Simulation summary

surface reaction CHNH_ads → HCN_ads + H_ads on CoAl(110), Al/Co termination
functional: rev-vdW-DF2
remark: this method missed its lab check
E_a from the adsorbed reactant: 1.30 eV

formation of [MoO3(O2)]²⁻(aq) and H⁺(aq) from [MoO2(O2)(OH)]⁻(aq), ligand, in any protonation state: peroxide
functional: DLPNO-CCSD(T)/CBS//B3LYP-D4 plus ωB97M-V/SMD solvation with no outer waters and a literature proton hydration energy
remark: the same calculation in ωB97M-V/SMD missed its lab check; the method's mean absolute error on like measurements is 4.4 log units
acidity constant pK_a at 25 °C: 13.0

glassy InGaZnO4, Zn atom (bonded to 4 O; 3.66 Å from the defect) at an O vacancy holding one H (charge +1; as H on metal; the missing O was bonded to 3 In and 1 Ga; nearest metals In at 2.2 Å, Ga at 2.3 Å, In at 2.3 Å, In at 2.7 Å and Ga at 3.6 Å)
functional: r2SCAN meta-GGA
remark: not checked against measurements; a learned potential made the glass; without the cell's charged background, about 0.2 eV higher per unit of positive charge; with the core hole its sign may differ
Zn 1s XPS binding energy shift (initial-state approximation) referenced to the mean of all Zn sites in the defect-free film: 0.33 eV
Zn 1s binding energy shift in the initial-state approximation, relative to the same atom without the defect: 0.11 eV

AlCl2 adsorbed on the Rh (211) facet
functional: rev-vdW-DF2
remark: this method missed its lab check; some starts fell apart, so it may be short-lived
E_f [reference phases: Al(s), HCl(g), H2(g)]: -4.87 eV

Mg3Au in No. 194, r2SCAN structure
functional: r²SCAN + Boltzmann transport with a constant mean free path
remark: this method missed its lab check
single-band carrier concentration at 295 K from the absolute value of the mean R_H: 2.39 ×10²² cm⁻³
ratio of Hall mobility to mean free path (in nm) at 295 K: 1.76 cm²/Vs

isolated neutral Ar–Cd diatomic system, lowest electronic state found, relative to the separate atoms
functional: scalar-relativistic ωB97M-V
remark: not checked against measurements
interaction energy ΔE_int at 3.5 Å: 0.020 eV

Hf(NMe2)4 adsorbed on bare anatase TiO2(101), coverage 0.52 per nm², intact
functional: r²SCAN+rVV10
remark: partly dissociated, with a bond stretched by over 18%
E_def,surf: 2.72 eV
distortion energy of the adsorbate, E_dist,ads: 4.12 eV
interaction energy between the distorted adsorbate and distorted surface: -10.47 eV
nonlocal dispersion component of E_ads: -1.16 eV

clean (10-10)-oriented GaN surface, C atom (bonded to 3 H and C) of intact adsorbed EtOH, coverage 1.01 per nm²
functional: PBEsol ΔSCF on r²SCAN+rVV10 geometries
remark: its lab check passed, but had no case like this; at best metastable, as a reacted form is lower
C 1s BE (vs. E_vac of the adsorbate-free surface, one-point calibration to experiment): 290.03 eV

isolated neutral H–Si diatomic system, lowest electronic state found, positive if the Si end is positive
functional: scalar-relativistic r²SCAN
dipole at 1.2 Å internuclear separation: -0.86 D

gaseous Fe(CO)⁺, quartet, cation of: carbonyliron
functional: ωB97X-D3(BJ)
zero-point energy E_ZP: 0.201 eV

oxygen vacancy point defect in non-crystalline In2O3, 180-atom sample no. 3, Fermi level at the conduction band minimum, against ½O2
functional: r2SCAN meta-GGA
remark: a learned potential made the glass; not checked against measurements
E_f + E_m (lowest formation energy, long-range migration barrier), q = +2: 2.27 eV

cleavage of adsorbed CH2NH2 into adsorbed CHNH2 and H on NiAl(110)
functional: non-spin-polarized r²SCAN+rVV10//rev-vdW-DF2
remark: the same calculation in rev-vdW-DF2 missed its lab check; these minima needn't be the lowest
forward E_b with the local minimum just ahead of the TS on the path as initial state: 0.602 eV
intrinsic reverse barrier from the local minimum adjoining the transition state on the product side: 0.402 eV

chlorinated (-111) surface of monoclinic HfO2 with terminal and bridging Cl coverages of 2.3 and 6.9 nm⁻², respectively, reaction Cl* + BuSH → SBu* + HCl (BuSH = butanethiol), 1.31 nm² cell
functional: HSE06-D3(BJ)//r²SCAN+rVV10
remark: not checked against measurements; includes the strain of a crowded layer
ΔE, separated reactants → adsorbed products: -0.03 eV
reaction energy to the fully separated products, referenced to the separated reactants: 0.36 eV
desorption energy of the gaseous by-product: 0.39 eV

amorphous SiO2 with 4.1 OH per nm², reaction O-[C4H12NSi]* + Mo(NtBu)2(NMe2)2 → O-Mo(NtBu)2(NMe2)* + [C4H12NSi]NMe2 (Mo(NtBu)2(NMe2)2 = bis(tert-butylimido)bis(dimethylamido)molybdenum) at a full inhibitor layer of bis(dimethylamino)dimethylsilane (bound by SiMe2(NMe2)2 + H* → SiC4H12N* + C2H7N; 2.1 per nm²), 1.45 nm² cell
functional: rev-vdW-DF2//r²SCAN+rVV10
remark: not checked against measurements; from a constrained structure, not a true saddle; one patch of a glass that a learned potential made; the slab has a lower form
transition-state energy relative to the separated reactants: 1.50 eV
surface reaction barrier starting from the adsorbed state: 2.22 eV

bare W(110) slab, surface W atom (bonded to 10 W, and to O of the adsorbate; 0.3 Å above the adsorbate-free surface's top heavy atom) beside the adsorbed product of the step MoOCl4 → MoOCl3* + Cl*, coverage 0.88 per nm²
functional: r²SCAN+rVV10
remark: not fully relaxed in its magnetic state; the product may have lower forms
d_min(W–W): 2.72 angstrom
longest W–W bond: 3.34 angstrom
d(W–O_ads): 1.86 angstrom

wurtzite MgO, stress-free
functional: DFT-LDA
remark: not checked against measurements; the wurtzite cell's phonons weren't tested
energy relative to the rock-salt phase: 162.3 meV per formula unit